compound  system  theory  remark  result
InGaZnO4 in the amorphous phase  Ga atom (neighbours O at 1.85, 1.85 and 1.86 Å; H at 1.61 Å; nearest metal Zn at 2.81 Å; 1.61 Å from the defect) at an O vacancy holding one H (charge +1; as H on metal; the missing O was bonded to 2 Ga and 2 Zn; nearest metals Zn at 1.7 Å, Ga at 1.7 Å, Ga at 2.3 Å, Zn at 2.6 Å and Zn at 3.6 Å)  LAK on r2SCAN geometries  such values missed their lab check; a learned potential made the glass  nuclear quadrupole coupling constant C_Q of ⁷¹Ga -11.0 MHz; quadrupole asymmetry parameter η 0.86
Ga2O3 in the amorphous phase  Ga atom (bonded to 5 O; 3.55 Å from the defect) at an O vacancy (charge 0; the missing O was bonded to 3 Ga; nearest metals Ga at 1.6 Å, Ga at 1.6 Å, Ga at 1.9 Å, Ga at 3.4 Å and Ga at 3.5 Å)  HSE06 on r2SCAN geometries  such values missed their lab check; a learned potential made the glass  nuclear quadrupole coupling constant C_Q of ⁷¹Ga 17.3 MHz